{"compound": "ordered W0.25Mo0.75S2", "space_group": "P-6m2, #187", "system": "+0.75% [11-20] uniaxial strain", "method": "PBE+D3(BJ)", "average transverse strain [%]": -0.136}